Computed values

chlorine-on-oxygen substitutional defect in In2O3 (amorphous), on the site of a host O formerly bound to In (2.09 Å), In (2.14 Å), In (2.21 Å) and In (2.27 Å) by DD-PBE0 (remark: a learned potential made the glass; not checked against measurements; one site in one model; includes a lasting rearrangement of the glass; a lower form of another sort isn't counted) → charge-state transition level (+/−) under the CBM -0.62 eV